crystal & symmetry & method & E$_{form}$ [eV/atom] \\
\hline
LiAg$_2$SbS$_4$ & No. 82 & LDA & -0.45 \\
Sr$_2$HgO$_2$Cl$_2$ & No. 12 & r2SCAN & -2.31 \\
LaSeO$_3$F & No. 11 & HSE06 & -2.47 \\
Zn$_2$In & No. 63 & HSE06 & 0.09 \\